Calculated properties

Ca4AuGa in C2/c
functional: r2SCAN meta-GGA
formation enthalpy: -0.48 eV per atom

YIr2Ga3 in Cmcm
functional: r2SCAN meta-GGA
formation enthalpy: -0.72 eV per atom

La4RhIr2 in C2/m
functional: r2SCAN meta-GGA
average Bader charge of La: 1.26 e
average Bader charge of Rh: -1.34 e
average Bader charge of Ir: -1.84 e

C8H7NO2 in P21
functional: r2SCAN+rVV10
electric field gradient V_zz at N: -5.93 ×10²¹ V/m²
EFG asymmetry (N): 0.38
size of the N NMR quadrupolar coupling C_Q: 2.93 MHz
frequency of the uppermost N NQR line: 2.48 MHz

InCrF6 in R-3
functional: r2SCAN+U
formation enthalpy: -2.94 eV per atom

Sc2NiSn6 in Cmmm
functional: r2SCAN meta-GGA
remark: metallic, and in good metals electrons carry most of the heat
ratio of bulk modulus to shear modulus: 1.66
longitudinal acoustic velocity: 4.33 km/s
transverse sound velocity: 2.50 km/s
v_m: 2.78 km/s
θ_D: 293 K
κ_ph,min: 0.65 W/(m K)

NOClF4 in I4cm
functional: r2SCAN+rVV10
size of the Cl NMR quadrupolar coupling C_Q: 150 MHz
frequency of the uppermost Cl NQR line: 74.9 MHz
electric field gradient V_zz at O: -5.04 ×10²¹ V/m²
EFG asymmetry (O): 0.00
size of the O NMR quadrupolar coupling C_Q: 3.12 MHz
frequency of the uppermost O NQR line: 0.937 MHz

Ti5RhGa2 in I4/mmm
functional: r2SCAN meta-GGA
remark: metallic, and in good metals electrons carry most of the heat
ratio of bulk modulus to shear modulus: 2.53
longitudinal acoustic velocity: 5.72 km/s
transverse sound velocity: 2.91 km/s
v_m: 3.26 km/s
θ_D: 389 K
κ_ph,min: 1.0 W/(m K)